Task: estimate the WC result for NaCuAs in P63/mmc.
Answer: mean density of states in a window of roughly ±0.2 eV centred on EF 0.643 states/eV per atom

Task: estimate the PBE result for Ca4InBi in P4mm.
Answer: mean density of states in a window of roughly ±0.2 eV centred on EF 0.739 states/eV per atom

Q: What does PBEsol give for monoclinic AuCu3Sn4 in C2/m ((001) in-plane biaxial strain of -0.8%)?
A: The mean density of states in a window of roughly ±0.2 eV centred on EF is 0.312 states/eV per atom, the strain-induced change in total energy is 1.219 meV atom⁻¹ and the average in-plane stress (tensile positive) is -1.255 GPa.

Task: estimate the RPBE result for CaF2-type platinum dialuminide.
Answer: mean density of states in a window of roughly ±0.2 eV centred on EF 0.401 states/eV per atom and Fermi-surface average of vF 9.922 10⁵ m/s

Task: estimate the PBEsol result for rhombohedral WMo6 in R-3 ((0001) biaxial strain, ε∥ = -3%, ε⊥ = 0).
Answer: mean density of states in a window of roughly ±0.2 eV centred on EF 0.586 states/eV per atom, strain-induced change in total energy 61.60 meV atom⁻¹ and average in-plane stress (tensile positive) -22.43 GPa

Task: estimate the PBEsol result for cubic ScInSn in F-43m.
Answer: mean density of states in a window of roughly ±0.2 eV centred on EF 0.966 states/eV per atom and Fermi-surface average of vF 4.109 10⁵ m/s

Q: What does LDA give for rhombohedral PbSnAs2 in R3m (fixed PbGeAs2 cell)?
A: The mean density of states in a window of roughly ±0.2 eV centred on EF is 0.183 states/eV per atom and the Fermi-surface average of vF is 3.962 10⁵ m/s.

Task: estimate the PBEsol result for AgCuMn2As2 in P-4m2.
Answer: mean density of states in a window of roughly ±0.2 eV centred on EF 0.573 states/eV per atom, near-EF spin polarization -23.14 % and maximum site-projected spin moment 3.211 μ_B

Q: What does r2SCAN+rVV10 give for Ni2CuIn in F-43m?
A: The mean density of states in a window of roughly ±0.2 eV centred on EF is 0.572 states/eV per atom and the Fermi-surface average of vF is 5.871 10⁵ m/s.

Task: estimate the PBEsol result for HfTi3Si4 in Pmmm.
Answer: mean density of states in a window of roughly ±0.2 eV centred on EF 0.526 states/eV per atom

Task: estimate the WC result for tetragonal TlAlBi2 in P4/mmm (remark: doubtful: the k-mesh, or the interpolation on it, may be too coarse).
Answer: mean density of states in a window of roughly ±0.2 eV centred on EF 0.440 states/eV per atom and Fermi-surface average of vF 6.594 10⁵ m/s

Task: estimate the LDA result for NiAgCu2 in I-4m2 (+1.2% uniaxial strain along [110]).
Answer: mean density of states in a window of roughly ±0.2 eV centred on EF 0.455 states/eV per atom, Fermi-surface average of vF 5.896 10⁵ m/s, strain-induced change in total energy 0.831 meV atom⁻¹ and uniaxial normal stress (compression negative) 1.730 GPa

Q: What does PBE give for Cu3Al4 in C2/m?
A: The mean density of states in a window of roughly ±0.2 eV centred on EF is 0.311 states/eV per atom.

Task: estimate the r2SCAN result for rhombohedral TaWGe2 in R-3m.
Answer: mean density of states in a window of roughly ±0.2 eV centred on EF 0.797 states/eV per atom and Fermi-surface average of vF 4.000 10⁵ m/s

Q: What does PBE give for orthorhombic NbWMo2 in Cmm2?
A: The mean density of states in a window of roughly ±0.2 eV centred on EF is 0.484 states/eV per atom and the Fermi-surface average of vF is 6.854 10⁵ m/s.

Q: What does GFN1-xTB (tight binding) give for NbWS2Se2 in P-6m2?
A: The mean density of states in a window of roughly ±0.2 eV centred on EF is 0.822 states/eV per atom.

Q: What does LDA give for rhombohedral ZnGeAs2 (zinc germanium diarsenide) in R3m?
A: The mean density of states in a window of roughly ±0.2 eV centred on EF is 0.154 states/eV per atom, the Fermi-surface average of vF is 4.891 10⁵ m/s, the GH is 30.62 GPa, the VRH-averaged elastic modulus E is 80.14 GPa, the energy difference ΔE with respect to the I-42d phase is 64.71 meV atom⁻¹ and the polycrystalline Poisson's ratio ν (Hill average) is 0.308.

Task: estimate the LDA result for rhombohedral CdSnS3 in R3m (ε_[1-100] = -1.5%, uniaxial).
Answer: mean density of states in a window of roughly ±0.2 eV centred on EF 0.260 states/eV per atom, strain-induced change in total energy 1.148 meV atom⁻¹ and uniaxial normal stress (compression negative) -1.091 GPa

Q: What does rSCAN give for RuNbO4 in Cmmm?
A: The mean density of states in a window of roughly ±0.2 eV centred on EF is 0.539 states/eV per atom, the near-EF spin polarization is -67.14 % and the maximum site-projected spin moment is 0.856 μ_B.

Q: What does r2SCAN give for CdI2-type palladium ditelluride (external pressure of 3 GPa)?
A: The mean density of states in a window of roughly ±0.2 eV centred on EF is 0.452 states/eV per atom.

Q: What does PBE+D3(BJ) give for LuTl3 in Pm-3m (remark: doubtful)?
A: The mean density of states in a window of roughly ±0.2 eV centred on EF is 0.499 states/eV per atom.

Q: What does LAK give for orthorhombic ZrMoNi6 in Pmm2?
A: The mean density of states in a window of roughly ±0.2 eV centred on EF is 0.766 states/eV per atom.

Task: estimate the AM05 result for cubic LaSnRuTiO6 in F-43m.
Answer: mean density of states in a window of roughly ±0.2 eV centred on EF 0.400 states/eV per atom, near-EF spin polarization -32.53 % and maximum site-projected spin moment 0.505 μ_B

Task: estimate the PBEsol result for tetragonal Ga2S2Te in I4/mmm.
Answer: mean density of states in a window of roughly ±0.2 eV centred on EF 0.642 states/eV per atom